amorphous indium zinc oxide with an atomic In:Zn ratio of 1:2, O atom (bonded to 3 In and 1 Zn; 3.03 Å from the defect) at an O vacancy (charge +2; the missing O was bonded to 3 In and 1 Zn; nearest metals In at 2.2 Å, Zn at 2.2 Å, In at 2.5 Å, In at 2.5 Å and Zn at 3.2 Å) / r2SCAN meta-GGA (remark: such values missed their lab check; a learned potential made the glass; includes a lasting rearrangement of the glass) / oxygen-17 quadrupolar coupling C_Q -1.41 MHz / asymmetry parameter η of the electric field gradient tensor 0.45
polar orthorhombic (Pca21) Hf<sub>0.5</sub>Zr<sub>0.5</sub>O<sub>2</sub> with La on 3.12% of the cation sites and H on 1.56% of the anion sites, stress-free, single Zr<sub>16</sub>Hf<sub>15</sub>LaO<sub>63</sub>H special quasirandom structure, lowest-barrier path found without constraints for polarization reversal in 32 formula units / r²SCAN+rVV10 / volume per cation site (TS) 33.55 Å³ / computed band gap (at the transition state) 4.45 eV
(01-12) face of α-AlF<sub>3</sub> after addition of one AlF<sub>3</sub> formula unit, ligand transfer F* + Zn(acac)2 → acac* + ZnF(acac), which hands acac to the added Al atom (originally bonded to 5 F), periodic surface cell, 1.92 nm² in area / r²SCAN+rVV10 / zero-point energy contribution to the adsorption energy prior to reaction 0 eV
rutile-phase TiO<sub>2</sub> containing 1 Gd in place of Ti and 1 F in place of O per 16 formula units, energetically most favorable arrangement found, stress-free monoclinic cell (Cm) / DFT (PBEsol) (remark: not checked against measurements; the rutile cell can't hold a distortion that may lower it; 4f levels left out) / computed band gap 1.96 eV
molybdenite (MoS<sub>2</sub>) (P6<sub>3</sub>/mmc), C atom occupying a S lattice site / HSE06 hybrid DFT / E<sub>CBM</sub> - E(0/-) 0.69 eV
Ru4 adsorbed on the fluorinated α-Al<sub>2</sub>O<sub>3</sub>(0001) surface with 15.3 bridging F atoms per nm², putative global minimum, unreacted with the surface / DFT (PBEsol) (remark: the same calculation in r2SCAN+rVV10 missed its lab check) / −E<sub>form</sub> per atom of the adsorbed cluster, relative to isolated adatoms (positive = stable) 3.64 eV / E<sub>detach</sub> (one atom to an isolated adatom) 5.55 eV / formation energy per atom with respect to bulk metal 4.11 eV / binding energy per atom relative to free atoms (positive = bound) 3.66 eV / E_2 + E_2 − E<sub>N</sub> (adsorbed clusters, N the total number of atoms) 5.60 eV
bare molybdenum (110) substrate, band of the C-H stretch of CH3 bonded to Mo and Si (the 2nd highest in wavenumber of 3 such; one mode per cell) at the reacting site before the step F* + SiMe3* → SiMe3F (earlier: SiMe3F dissociates at its bond to F), computational cell 1.1 nm² in area / rev-vdW-DF2 / mean bond distance of the stretching bonds 1.133 Å
reaction Ru(acac)2(CO)2* → Ru(acac)2(CO)* + CO* on Al-terminated RuAl(100) precovered with 14.9 Al per nm², 1.61 nm² cell, acac: acetylacetonate / rev-vdW-DF2 (remark: this method missed its lab check on clean surfaces' barriers; the program warned about an electronic state; an adsorbed state may be short-lived; the layer is metastable) / E<sub>a</sub> from the adsorbed reactant 0.94 eV
amorphous gallium zinc oxide with an atomic Ga:Zn ratio of 5:1, O atom (bonded to 3 Ga; 3.38 Å from the defect) at an O vacancy (charge +2; the missing O was bonded to 2 Ga and 1 Zn; nearest metals Zn at 2.1 Å, Ga at 2.4 Å, Ga at 2.6 Å, Ga at 2.9 Å and Ga at 3.2 Å) / HSE06 on r²SCAN geometries (remark: such values missed their lab check; a learned potential made the glass) / oxygen-17 quadrupolar coupling C_Q 5.36 MHz
α-cristobalite SiO2(101) with 4.9 single silanols per nm², reaction O-Hf(C5H5)(NMe2)2* + MeOH → O-Hf(C5H5)(NMe2)(OMe)* + HNMe2 (co-reactant's ligand exchange; following O-H* + HfCp(NMe2)3 → O-Hf(C5H5)(NMe2)2* + HNMe2; the grafted Hf is bonded to one O of the surface), 1.63 nm² cell / transition-state theory on rev-vdW-DF2//r²SCAN+rVV10 (remark: r2SCAN+rVV10 missed its lab check on barriers; a higher saddle may lie on the way; a lower path may exist) / log10 of the number of barrier crossings per second per free site from the gas at 1 Torr, 100 °C 4.7 / log10 of the number of barrier crossings per second per free site from the gas at 1 Torr, 200 °C 4.0 / log10 of the number of barrier crossings per second per free site from the gas at 1 Torr, 300 °C 3.5 / log10 of the number of barrier crossings per second per free site from the gas at 1 Torr, 400 °C 3.2 / log10 of the rate constant in s⁻¹ from the adsorbed state at 100 °C 6.9 / log10 of the rate constant in s⁻¹ from the adsorbed state at 200 °C 8.2
ZrSi<sub>2</sub> (Cmcm) / PBEsol + non-self-consistent spin-orbit coupling on rescaled r²SCAN geometries (remark: not checked against measurements) / area-normalised bulk conductance in the ballistic limit ([1-10] direction, 300 K) 0.241 ×10¹⁵ S/m²
oxygen vacancy (V_O) in the vicinity of the Al<sub>2</sub>O<sub>3</sub>/Al<sub>0.25</sub>Ga<sub>0.75</sub>N(0001) interface, 2.7 Å into the amorphous Al2O3 from interface 1, the Ga face, (0001), of Al0.25Ga0.75N against Al2O3, total charge +2, reaction: H in the O vacancy + H on a nearby anion → the vacancy + H2 / HISS (remark: one path at one site in one model; not checked against measurements) / forward energy barrier 1.19 eV
amorphous indium gallium oxide with an atomic In:Ga ratio of 3:1, O atom (neighbours Ga at 2.02 Å (which has 5 O), In at 2.08 Å (6 O), In at 2.14 Å (6 O), In at 2.64 Å (6 O)), quenched structure 5, no defects, broadening of 1 eV, energy axis shifted so the ZnO peak matches experiment / r²SCAN with half a core hole (remark: not checked against measurements; a learned potential made the glass) / X-ray absorption cross-section σ at O K-edge peak 1 of 3 1.07 Mb / O K-edge absorption cross section at the 2nd of 3 peaks 0.60 Mb / oxygen K-edge X-ray absorption cross section at peak 3 of 3 1.00 Mb
the reaction C2H4* → 2 CH2* on Co/Si-terminated CoSi2(110) / rev-vdW-DF2 (remark: this method missed its lab check) / E<sub>a</sub> from the adsorbed reactant 1.29 eV / transition-state energy referenced to the vapor-phase reactant -0.13 eV
TiN(001)/monoclinic HfO<sub>2</sub>(010)/TiN(001) capacitor with excess oxygen (3.7 atoms/nm²), O atom (bonded to 3 Hf at 2.01 to 2.16 Å; 2.7 Å from the defect's centre; 4.1 Å into the monoclinic HfO2(010) from the electrode's outer plane) at H on O's site (2.0 Å into the monoclinic HfO2(010) from the electrode's outer plane) in a stack / PBEsol ΔSCF on r²SCAN geometries (remark: atoms' shifts narrowly missed their lab check; one small model of the interface; the oxide's binding energies are probably too high) / O 1s XPS peak position in binding energy (E<sub>F</sub> = 0, calibrated to one measured peak) 530.80 eV
gas-phase reaction Hf(hmds)(OMe)3 → Hf(OMe)3 + hmds, hmds: bis(trimethylsilyl)amido / a collision-limit estimate on PBE0-D3(BJ) (remark: not checked against measurements) / upper limit of log10 k∞ (k∞ in s⁻¹) at 200 °C -28.6 / upper limit of log10 k∞ (k∞ in s⁻¹) at 300 °C -19.9 / upper limit of log10 k∞ (k∞ in s⁻¹) at 400 °C -13.8
unsupported 6-cation-layer ZrO<sub>2</sub> (-111) slab cleaved from the monoclinic P21/c phase, bare 2×1 supercell of 89 Å² with 2 La substituting for Zr and 1 O vacancy, dopants in cation layer 2 from the surface / one-shot HSE06 on r²SCAN+rVV10 orbitals and geometries (remark: the same calculation in r2SCAN+rVV10 missed its lab check) / relative energy of La at this site vs. the film center (negative if more stable here) -0.215 eV per La
shorted MIM structure with TiC(001) plates and a (001)-oriented P4mm PbZr<sub>0.5</sub>Ti<sub>0.5</sub>O<sub>3</sub> insulator, 17 cation planes thick, ending in PbO, ordered alloy, rock-salt TiC strained to fit the film, abrupt single-domain model / r²SCAN+rVV10 (remark: not checked against measurements; the electrode is strained by up to 7.7%) / out-of-plane strain at the film center relative to bulk with the same in-plane lattice parameters -0.9 %
O/Ir(110) (single adatom) / r²SCAN+rVV10 (remark: this method missed its lab check on barriers; the program warned about an electronic state; the slab's magnetism may be an artefact) / E<sub>a</sub> for hopping along the fast-diffusion direction 0.843 eV / hopping diffusion barrier E<sub>hop</sub> along the next-easiest direction after the easiest 1.177 eV
hydroxylated monoclinic HfO2(-111), with 2.3 terminal OH and 2.3 bridging OH per nm², surface Hf atom (bonded to 6 O, and to Cl of the adsorbate; 1.5 Å below the adsorbate-free surface's top heavy atom) beside intact adsorbed GeCl4, coverage 0.76 per nm² / PBEsol ΔSCF on r²SCAN+rVV10 geometries (remark: its lab check passed, but had no case like this; at best metastable, as a reacted form is lower; less sure for a transition metal in a compound) / Hf 4f7/2 relative binding energy (substrate line set to zero) 0.27 eV
interstitial H near the Si(111)/Si<sub>3</sub>N<sub>4</sub> interface, 0.6 Å deep in the amorphous Si<sub>3</sub>N<sub>4</sub> measured from interface #1, number of bonds: 1 to N for charge +1 e, 1 to Si for charge -1 e / HSE06 hybrid DFT (remark: one site in one model; a metastable level; its rebonding leaves an atom further out short of a bond; this method missed its lab check) / trap energy E<sub>T</sub> − E<sub>V</sub> for the 0/-1 transition, referenced to the Si valence band 0.25 eV / trap level depth E<sub>c</sub> − E<sub>t</sub> for the 0/-1 transition, relative to E<sub>c</sub> of silicon 0.87 eV / thermodynamic charge-state transition energy (0/-1) measured from the valence band top of amorphous Si<sub>3</sub>N<sub>4</sub> 1.74 eV / CTL (0/-1) depth below the a-Si<sub>3</sub>N<sub>4</sub> CBM 2.70 eV
Si(100)-(2×1) with every dimer capped by one NH<sub>2</sub> and one H, the NH<sub>2</sub> groups aligned on one side of the row, reacted hexafluorobutadiene (turned into C4H4F6N2 (with H4N2 from the slab, on Si)), adsorbed at a surface density of 0.85 × 10¹⁴ per cm² / r²SCAN on r²SCAN+rVV10 geometries (remark: other products may be lower) / change in the vacuum energy level from the adsorbate-free to the adsorbate-covered surface 0.48 eV
decomposition of Ta(CH<sub>3</sub>)<sub>3</sub>Cl<sub>2</sub>* to Ta(CH<sub>2</sub>)(CH<sub>3</sub>)<sub>2</sub>Cl<sub>2</sub>* + H* over silicon-terminated TaSi<sub>2</sub>(10-12) with preadsorbed chlorine (7.9 atoms/nm²), slab area 1.53 × 10⁻¹⁴ cm² per cell / optB88-vdW//rev-vdW-DF2 (remark: the same calculation in rev-vdW-DF2 missed its lab check on clean surfaces' barriers; the surface itself rearranges; counts from the reactant's rearranged layer; the top may be too high, as its layer is in a higher form than the reactant's; may include a further rebuilding of the surface; it binds differently on the clean surface) / ΔE<sub>TS</sub> relative to the clean surface (gas-phase reference for both) 2.33 eV
EtSH adsorbed on bare Au(111), coverage 0.86 per nm², intact / r²SCAN+rVV10 (remark: this method missed its lab check; the real surface's reconstruction is left out) / E<sub>ad</sub> (negative values indicate attraction to the surface) -0.90 eV
the gas-phase protolysis Ti(CH3)2Cp2 + HCl → Ti(CH3)2CpCl + CpH / PBE0-D3(BJ)//ωB97X-D3(BJ) (remark: the same calculation in ωB97M-V missed its lab check on activation energies; a lower saddle may exist) / singlet TS enthalpy relative to isolated reactants (T = 298 K) 124.9 kJ/mol
Si<sub>2</sub>H<sub>6</sub>(ads) on Si-terminated t-MoSi<sub>2</sub>(112) (F precoverage = 16.9 nm⁻²), slab area 1.24 × 10⁻¹⁴ cm² per cell / rev-vdW-DF2 (remark: this method missed its lab check on clean surfaces; the surface itself rearranges; the layer has a lower arrangement that the search missed; may include a further rebuilding of the surface) / adsorption energy, with more negative values meaning stronger binding -0.30 eV / ΔE<sub>ads</sub> relative to the clean surface (positive = weaker adsorption) 0.08 eV
amorphous indium zinc oxide with an atomic In:Zn ratio of 5:1, O atom (bonded to 2 In and 2 Zn; 3.09 Å from the defect) at an O vacancy holding two H (charge +2; as one H on metal and a hydroxyl; the missing O was bonded to 2 In and 1 Zn; nearest metals Zn at 1.8 Å, In at 2.2 Å, In at 2.5 Å, In at 3.4 Å and In at 3.4 Å) / HSE06 on r²SCAN geometries (remark: such values missed their lab check; a learned potential made the glass; the sign means little, as η is near 1) / oxygen-17 quadrupolar coupling C_Q 1.54 MHz
4H-SiC, complex formed by a Cl atom occupying a C lattice site and a vanadium atom occupying a Si lattice site, in the hh configuration (C on h, Si on h), M = 2 μB (q = 0) and 3 μB (q = -1), metastable structure at q = 0 / HISS (remark: the spin is unsure; depends on the cell's size; such values missed their lab check) / FWHM at 0 K of the luminescence from hole capture by a centre of charge -1 0.51 eV
amorphous In-Ga-Zn-O (In:Ga:Zn = 3:1:1), Ga atom (bonded to 4 O at 1.82 to 1.89 Å), pristine, quenched model 7 / LAK on r²SCAN geometries (remark: such values missed their lab check; a learned potential made the glass; the sign means little, as η is near 1) / ⁷¹Ga C_Q -13.9 MHz
the aqueous cleavage of the Si-C bond of Si(OH)2F-CH3 (a cluster model of a low-k organosilicate) by HF with H3O⁺, 3 further explicit waters, etchant at 1 mol/L, its parts already together, associative path / PBE0-D3(BJ)/SMD//B3LYP-D4 (remark: this method missed its lab check) / Gibbs free energy of activation ΔG‡ at 25 °C for the greatest climb from the reactants or any previously reached minimum 149.6 kJ/mol / log10 of the Eyring rate constant per bond (s⁻¹) at 25 °C and 1 M preassociated etchant -13.4
Al (Fm-3m), Rh substitutional / PBEsol on r²SCAN geometries (remark: not checked against measurements) / heat of solution of Rh from bulk rhodium -1.97 eV
W (Im-3m), adsorbed C* on the (110) facet, on unreconstructed stepped (5 4 -1) with 11.6 Å terraces and step edges parallel to [1-11], one C every 8.2 Å along the step direction / RPBE on rescaled PBEsol geometries (remark: the same calculation in r2SCAN+rVV10 missed its lab check) / step binding energy (most stable step site vs. most stable terrace site, positive if the step is favored) -0.23 eV / change in step energy per unit length on moving C from the terrace to the step 28 meV/Å / log₁₀ of the step/terrace Boltzmann population ratio per site at 25 °C (lowest-energy site of each, dilute limit) -3.9 / log₁₀ of the step/terrace Boltzmann population ratio per site at 200 °C (lowest-energy site of each, dilute limit) -2.4 / log₁₀ of the step/terrace Boltzmann population ratio per site at 400 °C (lowest-energy site of each, dilute limit) -1.7